DFT results

Formula & Symmetry & Functional & Computed onset above band gap [eV] & Onset of direct absorption at 10 per μm [eV] & Direct absorption at 589 nm [per μm] & Efficiency of an ideal solar cell 0.5 μm thick by direct absorption [%] \\
\hline
Rb2PdIBr3 & Amm2 & r2SCAN+rVV10 shifted to the HSE06 gap & 0.80 & 3.27 & 0.00 & 4.5 \\
LuBi₂O₄I & P4/mmm, no. 123 & r2SCAN shifted to the HSE06 gap & 0.56 & 3.60 & 0.00 & 5.6 \\